Formula & Symmetry & System & Theory & Specific surface energy [J/m²] \\
\hline
Zr4GaC3 & P63/mmc & (0001) slab & DFT-PBEsol & 1.98 \\